Computed values

The reaction O-H* + RuO4 → O-RuO3(OH)* at a full inhibitor layer of acetic acid (bound by AcOH + OH* → C2H3O2* + H2O; 3.4 per nm²), less one molecule per cell, on amorphous SiO₂ film surface with an areal OH density of 4.1/nm² (slab cell with a surface area of 1.45 nm²) was studied in r²SCAN+rVV10 (remark: one patch of a glass that a learned potential made; the slab has a lower form), where its d_short(H-O) of the reacting pairs at the TS equals 1.10 Å, its transition-state H-O distance of the reacting pairs, longer of the two equals 1.36 Å and its length of the reacting Ru–O bond in the transition-state structure equals 2.24 Å.